Task: estimate the rev-vdW-DF2 result for the elementary step CH2CCH2* + O* → CH2CCH* + OH* on Ru(10-11).
Answer: C-H distance in the transition state (breaking bond) 1.39 Å, H-O distance in the transition state (forming bond) 1.31 Å, magnitude of the transition state's imaginary frequency (rigid slab) 1550 cm-1, net Bader charge on the adsorbate in the transition state -1.24 e and zero-point correction to the forward barrier -0.10 eV